First-principles data

With r2SCAN meta-GGA, we obtain for Sc6RuIn5 (Cmmm) a minimum scandium–ruthenium bond distance d_min of 2.84 Å and a minimum scandium–indium bond distance d_min of 2.94 Å.
With r2SCAN meta-GGA, we obtain for BeAl2S4 (I-4) an electron effective mass m* of 0.41 m₀.
Calculations on C14H8Cl2O2 (P2/c) with r2SCAN+rVV10 yield a minimum carbon–hydrogen bond distance d_min of 1.08 Å, a minimum carbon–oxygen bond distance d_min of 1.22 Å, a nearest-neighbour spacing d(C–C) of 1.38 Å and a minimum carbon–chlorine bond distance d_min of 1.73 Å.
With r2SCAN shifted to the HSE06 gap, we obtain for ZnHf(SO4)3 (R3c) a photon energy hν at the 1 per micron onset of direct absorption of 6.74 eV, a calculated absorption threshold measured from the band-gap energy of 0.05 eV, a photon energy hν at the 10 per micron onset of direct absorption of 7.04 eV, an α_dir(589 nm) of 0.00 per μm and a η_max of an ideal 0.5 μm thick solar cell (direct transitions only) of 0.0 %.
With r2SCAN shifted to the HSE06 gap, we obtain for BaGaIO6 (P312) a real part of the refractive index at 589 nm with the electric field perpendicular to c of 1.82 and a real part of the refractive index for E ∥ c at 589 nm of 1.80.
Calculations on AcMo(BO3)2 (R-3) with r2SCAN+U yield an electron effective mass in the ab plane of 1.3 m₀ and a c-axis electron effective mass of 1.8 m₀.
With r2SCAN meta-GGA, we obtain for Pd7InSn2 (I4/mmm) an average partial charge on palladium by Bader partitioning of -0.34 e, an average partial charge on indium by Bader partitioning of 0.83 e and an average partial charge on tin by Bader partitioning of 0.78 e.
Calculations on C12H24N2O6S2V (P1) with r2SCAN+rVV10 yield a C 2p PDOS per atom integrated over occupied states of 2.7, a carbon 2p band centre (filled states only, valence band top at zero) of -6.02 eV, an O 2p PDOS per atom integrated over occupied states of 4.7, an oxygen 2p band centre (filled states only, valence band top at zero) of -4.55 eV, a S 3p PDOS per atom integrated over occupied states of 4.0 and a sulfur 3p band centre (filled states only, valence band top at zero) of -2.75 eV.
With r2SCAN+rVV10, we obtain for ZnSnBr4 (C2/c) a Zn 3d PDOS per atom integrated over occupied states of 10, a zinc 3d band centre (filled states only, valence band top at zero) of -6.13 eV, a Sn 5s PDOS per atom integrated over occupied states of 1.9, a tin 5s band centre (filled states only, valence band top at zero) of -4.92 eV, a Sn 5p PDOS per atom integrated over occupied states of 1.4 and a Br 4p PDOS per atom integrated over occupied states of 5.5.
With r2SCAN meta-GGA, we obtain for YNi4B (P6/mmm) an unscreened free-carrier plasma energy ħω_p of 3.65 eV, a minimum Drude plasma frequency over polarization directions of 2.85 eV, a lowest plasmon energy of 12.03 eV, a negative of the ratio of the real to the imaginary part of the permittivity at 633 nm of 0.26, a solar-weighted absorptance of an optically thick sample of 37 % and a daylight transmittance of a 10 nm film of 21 %.
With r2SCAN meta-GGA, we obtain for Ag2GeS3 (P21/c) a B0 of 39 GPa.
Calculations on C14H14CoO7 (C2/c) with r2SCAN+rVV10 yield a DOS effective mass md* of the conduction band of 10 m₀, a conduction band effective density of states Nc at room temperature of 8.3e+20 per cm³, an energy offset of the next same-spin conduction band of 0.01 eV, a hole effective mass mh* of 9.6 m₀, a density of states effective mass of holes of 5.0 m₀ and an effective density of states for holes at room temperature of 2.8e+20 per cm³.
Calculations on PuOTe (P4/nmm) with r2SCAN meta-GGA yield a calculated E_gap of 0.00 eV.
With r2SCAN+rVV10 shifted to the HSE06 gap, we obtain for CrPS4 (P-1) a static refractive index n(0) of 2.45, a clamped-ion dielectric permittivity ε(∞) of 5.98, an index of refraction n for 589 nm light of 2.63, a long-wavelength birefringence of 0.486, a birefringence value (Δn) at λ = 589 nm of 0.639 and a photon energy hν at the 1 per micron onset of direct absorption of 2.63 eV.
Calculations on LaHCl2 (R3m) with r2SCAN+rVV10 yield a Vzz at the La nucleus of 12.0 ×10²¹ V/m², an EFG asymmetry parameter η at the La site of 0.00, an absolute value of the nuclear quadrupole coupling constant of lanthanum of 59.5 MHz, a position of the highest-frequency peak in the lanthanum NQR spectrum of 12.8 MHz, a Vzz at the H nucleus of -0.42 ×10²¹ V/m² and an EFG asymmetry parameter η at the H site of 0.00.
With r2SCAN meta-GGA, we obtain for TlCdF3 (R3c) a r2SCAN gap without SOC of 4.39 eV.
Calculations on Mg8IrGe2 (C2/m) with r2SCAN meta-GGA yield an average partial charge on magnesium by Bader partitioning of 1.48 e, an average partial charge on iridium by Bader partitioning of -5.53 e and an average partial charge on germanium by Bader partitioning of -3.15 e.
With r2SCAN meta-GGA, we obtain for Nb6RhSn (Pm-3) a R at λ = 450 nm of 61 %, a R at λ = 550 nm of 66 %, a R at λ = 633 nm of 66 % and a R at λ = 650 nm of 67 %.
Calculations on ScMnNi (Imma) with r2SCAN meta-GGA yield a hyperbolic bandwidth of 0.00 eV and an interband ε2 averaged over 800–2500 nm of 41.
With r2SCAN+U+rVV10, we obtain for Tl4VCl6 (P4/mnc) a minimum vanadium–chlorine bond distance d_min of 2.49 Å and a minimum thallium–chlorine bond distance d_min of 3.08 Å.
Calculations on BaSm2CoO5 (Immm) with r2SCAN+U yield a K/μ of 2.14, a longitudinal speed of sound of 5.49 km/s, a shear-wave speed cs of 2.94 km/s, a mean acoustic wave velocity of 3.29 km/s, a Debye temperature (ΘD) of 401 K and a minimum lattice thermal conductivity κ_min of 1.1 W/m·K.
With r2SCAN meta-GGA, we obtain for La3AlGe (Fmmm) an enthalpy of formation of -0.60 eV per atom.
Calculations on PdBe12 (I4/mmm) with r2SCAN meta-GGA yield a PDOS(EF) of palladium 4d orbitals per eV per atom of Pd of 0.16.
With r2SCAN+U, we obtain for RbCoTeO6 (P312) a mean Bader atomic volume of rubidium of 27.0 Å³, a mean Bader atomic volume of cobalt of 6.5 Å³, a mean Bader atomic volume of tellurium of 8.8 Å³ and a mean Bader atomic volume of oxygen of 15.1 Å³.